{"formula": "Al2NP", "sg": "Cm", "case": "neutral P vacancy, under -2.25% of biaxial strain in the (10-10) plane (on the ordered crystal's own axes), 32-atom cell, from the pure elements", "xc": "LDA", "remark": "doubtful: it includes the strain energy of another functional's geometry", "defect formation energy [eV]": 1.78}
{"formula": "Cu3Au-type HfIr₃", "case": "(111) surface plane, d_slab = 6.8 Å", "xc": "GGA-PBEsol", "work function Φ [eV]": 5.01}
{"formula": "orthorhombic Li₂CuO₂", "sg": "No. 71", "xc": "rSCAN", "remark": "doubtful", "electronic density of states near the Fermi level (within about 0.4 eV) [states/eV per atom]": 0.441}
{"formula": "rocksalt SnSb", "xc": "GGA-PBE", "E_form [eV per atom]": 0.01}
{"formula": "rhombohedral ordered In₀.₅Ga₀.₅Se", "sg": "No. 160", "case": "two-dimensional structure, 2-layer-thick film", "xc": "PBE+D3(BJ)", "remark": "doubtful", "electron affinity [eV]": 4.73}
{"formula": "TaSiC2", "sg": "P63mc", "xc": "GGA-PBE", "volume [Å³ per atom]": 12.4}
{"formula": "rhombohedral FePd", "sg": "No. 166", "case": "(11-20) surface plane, d_slab = 8.0 Å", "xc": "LDA", "remark": "doubtful: it includes the strain energy of another functional's geometry", "E_surf [J/m^2]": 2.42}
{"formula": "Nb2AsP", "sg": "Imm2", "xc": "GGA-PBE", "remark": "doubtful: it includes the strain energy of another functional's geometry", "E_form [eV per atom]": -0.86}
{"formula": "tetragonal RuRhAl₂", "sg": "No. 123", "xc": "r2SCAN+rVV10", "electronic density of states near the Fermi level (within about 0.4 eV) [states/eV per atom]": 0.370}
{"formula": "rhombohedral La₂ScAlO₆", "sg": "No. 148", "xc": "GGA-PBE", "calculated width of the largest electronic gap close to EF [eV]": 4.302, "calculated energy gap between occupied and unoccupied states [eV]": 4.302}
{"formula": "orthorhombic Ca₂PbO₄", "sg": "No. 55", "case": "(010) surface plane, d_slab = 5.0 Å", "xc": "HSE06@PBE", "electron affinity [eV]": 3.15}
{"formula": "trigonal ordered Ge₀.₁₂₅Si₀.₈₇₅", "sg": "No. 156", "case": "neutral Si-site vacancy (site 3 of 7), simulation box of 32 atoms", "xc": "GGA-PBE", "calculated width of the largest electronic gap close to EF [eV]": 0.527, "calculated energy gap between occupied and unoccupied states [eV]": 0.527}
{"formula": "Ge6S2SeTe3", "sg": "P1", "case": "neutral Ge vacancy (site 5 of 6), 24-atom cell, from the pure elements", "xc": "AM05", "remark": "doubtful: it includes the strain energy of another functional's geometry", "defect formation energy [eV]": 0.49}
{"formula": "rutile TiO2", "sg": "P42/mnm", "case": "(100) surface, 7.0 Å film", "measured": "TiO2 (rutile, P42/mnm): mean surface energy = 2.2 J/m² (anhydrous surface)", "xc": "GGA-PBE", "E_surf [J/m^2]": 0.73}
{"formula": "monoclinic SnPtS₃Se", "sg": "No. 6", "case": "two-dimensional structure, 2-layer-thick film", "xc": "LDA", "remark": "doubtful", "ionization potential [eV]": 6.31}
{"formula": "Y₂ScAlO₆", "case": "(11-20)-oriented film, ~8 Å thick, outermost O replaced by Se", "xc": "GGA-PBEsol", "calculated lowest direct band-gap energy E_dir [eV]": 2.556}
{"formula": "triclinic NbVO₅", "sg": "No. 1", "case": "neutral O-site vacancy (next to 1 Nb and 2 V), 28-atom host supercell, chemical potentials taken from the elemental phases", "xc": "AM05", "remark": "doubtful: it includes the strain energy of another functional's geometry", "defect formation energy [eV]": 2.42}
{"formula": "Ge", "sg": "P43212", "case": "(001) surface, 8.9 Å film, hydrogen-capped", "xc": "GGA-PBE", "ionization potential [eV]": 5.14}
{"formula": "cubic GaHg", "sg": "No. 198", "case": "(001) surface plane, d_slab = 11.4 Å", "xc": "GGA-PBE", "electronic density of states near the Fermi level (within about 0.2 eV) [states/eV per atom]": 0.312}
{"formula": "La3Sn4", "sg": "P21/m", "xc": "GGA-PBE", "a [Å]": 4.573, "unit-cell parameter b [Å]": 16.05, "c-axis lattice parameter [Å]": 6.420}
{"formula": "Pb4SOSeTe", "sg": "P2/m", "xc": "GGA-PBE", "average nearest-neighbor distance around S (CN = 6) [Å]": 2.988, "average nearest-neighbor distance around O (CN = 6) [Å]": 2.852}
{"formula": "orthorhombic Fe₂CoNi", "sg": "No. 47", "case": "(110) surface plane, d_slab = 8.2 Å", "xc": "GGA-PBEsol", "remark": "doubtful: it includes the strain energy of another functional's geometry", "E_surf [J/m^2]": 2.76}
{"formula": "orthorhombic PtPdGeSi", "sg": "No. 31", "case": "(100) surface plane, d_slab = 5.4 Å", "xc": "GGA-PBEsol", "average nearest-neighbor distance [Å]": 2.409, "film thickness (nucleus to nucleus) [Å]": 3.593, "shortest nearest-neighbor distance [Å]": 2.363}
{"formula": "orthorhombic BaSr₃BiSb", "sg": "No. 44", "xc": "LDA", "calculated bandgap [eV]": 0.00}